According to r2SCAN, Zr8Sn2C3N3 (P-3m1) has a compression modulus of 181 GPa.

According to r2SCAN, Y2GaSbO7 (No. 74) has a compression modulus of 192 GPa.